DFT results

Crystal  Space group  System  Method  Remark  E_f [eV/atom]
Ca₃Ag₄In₂  C2/m  -  PET-OMAD-S (machine-learned potential)  -  -0.3
Zr4FeNiBi2  Pm  -  MS2  doubtful: it includes the strain energy of another functional's geometry  -0.4
C₈H₄Sb₂  P2₁/c  -  rVV10  -  0.4
V4Pd3Pt  Fmm2  -  PBEsol  -  -0.3
LaScPtFeZn₄  Amm2  -  SOGGA  doubtful: it includes the strain energy of another functional's geometry  -0.3
LiAg2BiCl6  R3  -  r²SCAN  -  -1.1
double perovskite La₂CoPtO₆  -  moments aligned ferromagnetically  PBEsol  -  -2.2
C₄H₃FeO₄P  Cc  -  rVV10  -  -0.6